gaseous AlBr3(SMe2), name: tribromo(dimethyl sulfide)aluminium
functional: ωB97M-V//ωB97X-D3(BJ)
S 3p weight in the excess-electron MO of the fragmented anion: 85 %
Br 4p weight in the excess-electron MO of the fragmented anion: 7 %
H 1s weight in the excess-electron MO of the fragmented anion: 5 %
root-mean-square radius of the orbital occupied by the excess electron in the dissociated anion: 1.7 Å

gaseous SiH3(SMe), name: (methanethiolato)silane
functional: ωB97M-V//ωB97X-D3(BJ)
remark: the ion is at best metastable
S 3p weight in the excess-electron MO of the fragmented anion: 88 %
H 1s weight in the excess-electron MO of the fragmented anion: 10 %
root-mean-square radius of the orbital occupied by the excess electron in the dissociated anion: 1.6 Å